Compound & Space group & Case & Method & Remark & Result \\
\hline
barium fluorozirconate (BaZrF$_6$) & Fm$\bar{3}$m & - & hybrid DFT (HSE06) & - & ΔE$_f$ -4.04 eV/atom \\
ScHfZnCd & P4mm & - & PET-OMat-S (machine-learned potential) & without LO-TO splitting & highest optical phonon frequency at Γ 193 cm^-1 \\
LaScNi$_2$Sn$_2$ & P$\bar{3}$m1 & - & MACE-MPA-0 (machine-learned potential) & - & ΔE$_f$ -0.68 eV/atom \\
LaPbSbO$_6$ & P312 & biaxially strained by -1% in the (11$\bar{2}$0) plane & DFT-PBEsol & without LO-TO splitting & highest optical phonon frequency at Γ 641 cm^-1 \\